Ru2TiTa (space group P4/mmm), under biaxial strain of +1.5% in the (100) plane | LAK | density of states N(E) averaged over approximately E_F ± 0.2 eV: 0.657 states/eV per atom
VHfN2 (space group P4/mmm) | PBEsol (remark: not the ground state) | density of states N(E) averaged over approximately E_F ± 0.2 eV: 0.738 states/eV per atom | average v_F: 3.727 10⁵ m/s | spin polarization near E_F: 46.10 % | maximum spin magnetic moment on a single atom: 1.027 μB
ScAuO2 (space group P4/mmm), in the unit cell of AuAlO2 | LDA | density of states N(E) averaged over approximately E_F ± 0.2 eV: 0.651 states/eV per atom | average v_F: 2.340 10⁵ m/s
Mo3NbN4 (space group C2/m) | PBEsol | density of states N(E) averaged over approximately E_F ± 0.2 eV: 0.477 states/eV per atom
1T-VTe2 | r²SCAN | density of states N(E) averaged over approximately E_F ± 0.2 eV: 0.647 states/eV per atom | average v_F: 2.182 10⁵ m/s | spin polarization near E_F: 73.72 % | maximum spin magnetic moment on a single atom: 1.592 μB
Ta2TiSi6 (space group C222), uniaxial strain ε = -3% along [010] | PW91 | density of states N(E) averaged over approximately E_F ± 0.2 eV: 0.236 states/eV per atom
WNbO4 (space group Cmmm), at 10 GPa | PBEsol | density of states N(E) averaged over approximately E_F ± 0.2 eV: 0.464 states/eV per atom
Sn2Ag3Li3 (space group R3m), under uniaxial strain of +1% in the [1-100] direction, other dimensions fixed | PBE | density of states N(E) averaged over approximately E_F ± 0.2 eV: 0.262 states/eV per atom | total energy per atom referenced to zero strain: 0.425 meV/atom | longitudinal stress in uniaxial tension (+) or compression (−): 0.916 GPa
β-Hf | r²SCAN | density of states N(E) averaged over approximately E_F ± 0.2 eV: 1.867 states/eV per atom | average v_F: 3.934 10⁵ m/s
MoNaO2 (space group R-3m), under biaxial strain of -1.2% in the (0001) plane | PBEsol | density of states N(E) averaged over approximately E_F ± 0.2 eV: 0.246 states/eV per atom | average v_F: 6.496 10⁵ m/s | total energy per atom referenced to zero strain: 3.925 meV/atom | mean in-plane stress σ_∥ (positive = tensile): -4.949 GPa
VTiSiGe (space group Pmm2) | LDA | density of states N(E) averaged over approximately E_F ± 0.2 eV: 0.676 states/eV per atom
ordered Zr0.5Ti0.5Si2 (space group F222), under biaxial strain of +1.6% in the (001) plane | PBE | density of states N(E) averaged over approximately E_F ± 0.2 eV: 0.370 states/eV per atom | mean in-plane stress σ_∥ (positive = tensile): 4.290 GPa